DFT-HSE06 predicts that Rb2TeO2F4 [I4/m] (-2.25% uniaxial strain along [100]) has a calculated E_g of 5.4 eV.

TPSS gives WMoBa6O12 [No. 148] (-2% biaxial strain parallel to (10-10)) a calculated E_g of 2.8 eV.